Simulation summary

crystal	case	theory	remark	result
V_O in a-In-Al-Zn-O (In:Al:Zn = 3:1:2)	average over sites	DD-PBE0 + transition-state theory with r²SCAN prefactors	a learned potential made the glass; not checked against measurements	log10 of the vacancy hop rate (s⁻¹), lowest-barrier hop, charge state +2, 100 °C 4.3; log10 of the vacancy hop rate (s⁻¹), lowest-barrier hop, charge state +2, 250 °C 6.8
amorphous In-Zn-O (In:Zn = 1:3) containing one interstitial H2 molecule	mean over sites beside voids	HISS + transition-state theory with r²SCAN prefactors	a learned potential made the glass; not checked against measurements	log10(Γ/s⁻¹) for H2 site-to-site hopping via the lowest barrier, q = 0, T = 100 °C 0.3
H2 interstitial in amorphous InGaZnO4	mean over sites beside voids	DD-PBE0 + transition-state theory with r²SCAN prefactors	a learned potential made the glass; not checked against measurements	log10(Γ/s⁻¹) for H2 site-to-site hopping via the lowest barrier, q = 0, T = 100 °C 1.6; log10(Γ/s⁻¹) for H2 site-to-site hopping via the lowest barrier, q = 0, T = 250 °C 4.7; log10(Γ/s⁻¹) for H2 site-to-site hopping via the lowest barrier, q = 0, T = 400 °C 6.5
O-vacancy defect in an a-In-Sc-O film composition of In:Sc = 5:1 (atomic)	average over sites	DD-PBE0 + transition-state theory with r²SCAN prefactors	a learned potential made the glass; not checked against measurements; only 4 of 12 sites gave a value; in r2SCAN it would probably ionise first at most sites; a larger cell would probably lower r2SCAN's barrier at most sites	log10 of the vacancy hop rate (s⁻¹), lowest-barrier hop, charge state 0, 100 °C -10.9; log10 of the vacancy hop rate (s⁻¹), lowest-barrier hop, charge state 0, 250 °C -3.9; log10 of the vacancy hop rate (s⁻¹), lowest-barrier hop, charge state 0, 400 °C 0.0
interstitial F in amorphous In-Ga-Zn oxide (In:Ga:Zn = 1:1:2)	mean over sites	HSE06 (relaxed in HSE06) + transition-state theory with r²SCAN prefactors	a learned potential made the glass; not checked against measurements; a lower hop is often missed; one hop doesn't show how mobile it is	log10 k_hop for F relocating by its lowest-barrier hop, k in s⁻¹, q = -1, 100 °C -2.1; log10 k_hop for F relocating by its lowest-barrier hop, k in s⁻¹, q = -1, 250 °C 2.2; log10 k_hop for F relocating by its lowest-barrier hop, k in s⁻¹, q = -1, 400 °C 4.5
one H sitting in an O vacancy of amorphous In-Si oxide having In:Si = 5:1	average over sites	DD-PBE0 + transition-state theory with r²SCAN prefactors	a learned potential made the glass; not checked against measurements; in r2SCAN it would probably ionise first at some sites	log10 of the hop rate (s⁻¹) for the lowest-barrier H jump between metal atoms, charge state +1, 100 °C -5.1; log10 of the hop rate (s⁻¹) for the lowest-barrier H jump between metal atoms, charge state +1, 250 °C 0.1; log10 of the hop rate (s⁻¹) for the lowest-barrier H jump between metal atoms, charge state +1, 400 °C 3.1
amorphous indium tungsten oxide (In:W = 14:1 in atomic ratio) with interstitial hydrogen	average over sites	HISS + transition-state theory with r²SCAN prefactors	a learned potential made the glass; not checked against measurements; in r2SCAN it would probably ionise first at most sites	log10 of the hop rate (s⁻¹) for the lowest-barrier H jump between metal atoms, charge state -1, 100 °C -0.4; log10 of the hop rate (s⁻¹) for the lowest-barrier H jump between metal atoms, charge state -1, 250 °C 3.5; log10 of the hop rate (s⁻¹) for the lowest-barrier H jump between metal atoms, charge state -1, 400 °C 5.6
one H sitting in an O vacancy of amorphous In-Hf oxide having In:Hf = 5:1	average over sites	HSE06 (relaxed in HSE06) + transition-state theory with r²SCAN prefactors	a learned potential made the glass; not checked against measurements; in r2SCAN it would probably ionise first at some sites	log₁₀ Γ (Γ in s⁻¹), minimum-barrier hop from metal-bonded H to hydroxyl, charge +1, T = 100 °C -2.5; log₁₀ Γ (Γ in s⁻¹), minimum-barrier hop from metal-bonded H to hydroxyl, charge +1, T = 250 °C 1.9; log₁₀ Γ (Γ in s⁻¹), minimum-barrier hop from metal-bonded H to hydroxyl, charge +1, T = 400 °C 4.4
interstitial H in amorphous In-Ga oxide (In:Ga = 2:1)	mean over sites	DD-PBE0 + transition-state theory with r²SCAN prefactors	a learned potential made the glass; not checked against measurements; only 9 of 32 sites gave a value; in r2SCAN it would probably ionise first at some sites; a larger cell would probably lower r2SCAN's barrier at most sites	log₁₀ Γ (Γ in s⁻¹), minimum-barrier hop from metal-bonded H to hydroxyl, charge -1, T = 100 °C -2.2; log₁₀ Γ (Γ in s⁻¹), minimum-barrier hop from metal-bonded H to hydroxyl, charge -1, T = 250 °C 2.3